C2La2Zn [#139]; MACE-MPA-0 (machine-learned potential); Voigt–Reuss–Hill shear modulus: 39.56 GPa; isotropic Young's modulus in the Voigt–Reuss–Hill (VRH) scheme: 100.9 GPa; elastic constant C11: 117.0 GPa; elastic constant C12: 48.38 GPa; elastic constant C13: 47.67 GPa; elastic constant C33: 155.7 GPa
Cu3HfMn2 [#123]; r2SCAN (remark: doubtful); max. Γ phonon freq. (computed cell): 235.3 cm-1
Ag3AuHg2O8 [#2], -2% uniaxial strain parallel to [100]; SevenNet-0 (machine-learned potential); E(ε) − E(0): 1.554 meV atom⁻¹; applied uniaxial stress (σ > 0 for tension): -1.772 GPa
Pt5Ru [#65]; PET-OMat-S (machine-learned potential); lowest zone-centre optic mode frequency (negative when imaginary): 92.27 cm-1
VPd5 [Cmmm]; MEAM (force field); compression modulus: 213 GPa
Al6AsNP4 [#156], P = 2 GPa; M06-SX; calculated lowest direct band-gap energy E_dir: 1.209 eV; median optical excitation energy: 5.971 eV
Al3La2Pd4Si [#115]; SevenNet-0 (machine-learned potential); elastic constant C44: 14.01 GPa; isotropic Poisson ratio (VRH): 0.427; longitudinal sound speed in the polycrystalline material: 4.128 km/s; vt (polycrystal): 1.474 km/s; θD from elastic constants: 184.6 K
CuInLaSe2Te [#6]; HSE06; calculated band-gap energy: 0.00 eV
BrDyI [#11], in the LaIBr lattice; rVV10; magnetic moment: 1.43 μB/atom
Sc2IrRuCo4C2 [I4/mmm]; PET-OMat-S (machine-learned potential); elastic constant C44: 87.48 GPa; isotropic Poisson ratio (VRH): 0.293; longitudinal sound speed in the polycrystalline material: 6.223 km/s; vt (polycrystal): 3.368 km/s; θD from elastic constants: 488.3 K
TiRu3 [Pm-3m]; HSE06; ΔEf: -0.22 eV per atom
PtRh4Si2 [#166]; LDA+SOC; average DOS within approximately ±0.2 eV of the Fermi level: 0.664 states/eV per atom
AgBiSr [#187]; PET-MAD-S 1.6 (machine-learned potential); Voigt–Reuss–Hill shear modulus: 22.13 GPa; isotropic Young's modulus in the Voigt–Reuss–Hill (VRH) scheme: 55.84 GPa; elastic constant C11: 91.40 GPa; elastic constant C12: 37.28 GPa; elastic constant C13: 16.97 GPa; elastic constant C33: 49.85 GPa
C3Nb2Ti2 [#166]; MACE-MPA-0 (machine-learned potential); lowest zone-centre optic mode frequency (negative when imaginary): 81.43 cm-1
FeGe2LuZr [#12], in the ScZrFeGe2 lattice; WC; average DOS within approximately ±0.2 eV of the Fermi level: 0.675 states/eV per atom
Cd3Hg5O8 [P1], at 8 GPa; revTPSS; calculated lowest direct band-gap energy E_dir: 0.709 eV